Within r²SCAN+rVV10, neutral antisite S on the Te sublattice (site 2 of 5) in WMo3S3Te5 [Pm] (24-atom simulation cell, with respect to the elemental phases) is found to have a formation energy of -0.94 eV.